optB88-vdW//rev-vdW-DF2 predicts that the reaction NH3* + F* → NH2* + HF* on Rh(111) precovered with 11.9 F per nm² (surface cell area 1.01 nm²) (remark: the same calculation in rev-vdW-DF2 missed its lab check on clean surfaces' barriers; the barrier may be too high, as the path starts above the reactants' lowest state; the saddle has no imaginary mode on a rigid slab) has an activation barrier from the separately adsorbed reactants of 1.51 eV.

RPBE//rev-vdW-DF2 gives the reaction Ir(MeCp)(chd)* + O* → Ir(cyclo[CH2CHCHCHCHCH])(MeCp)* + OH* on Ir(211) precovered with 7.7 O per nm² (1.82 nm² cell, chd: 1,3-cyclohexadiene) (remark: an adsorbate's ring lies on the surface, and has nearly left its metal; an adsorbed state may be short-lived; the barrier may be far too high, as the path may not begin at the reactant's lowest pose) an activation barrier from the separately adsorbed reactants of 2.31 eV.

optB88-vdW//rev-vdW-DF2 predicts that the reaction MoH2Cp2* + O* → MoH2(Cp)* + cyclo[CH(O)CHCHCHCH]* on Mo(321) precovered with 10.8 O per nm² (surface cell area 1.67 nm²) (remark: the same calculation in rev-vdW-DF2 missed its lab check on clean surfaces' barriers; an adsorbate's ring lies on the surface, and has nearly left its metal; an adsorbed state may be short-lived; it may split as it lands; the barrier may be far too high, as the path may not begin at the reactant's lowest pose; the layer rearranges into a higher form than its reference, and a lower one may exist; the barrier may be too low, as DFT didn't follow the whole path; DFT didn't follow the whole path) has an activation barrier from the separately adsorbed reactants of 2.84 eV.

RPBE//rev-vdW-DF2 predicts that the reaction Ru(acac)2(CO)2* + O* → Ru(CH3C(O)CHC(CH2)O)(acac)(CO)2* + OH* on Ru(0001) precovered with 5.0 O per nm² (1.59 nm² cell, acac: acetylacetonate) has an activation barrier from the separately adsorbed reactants of 0.83 eV.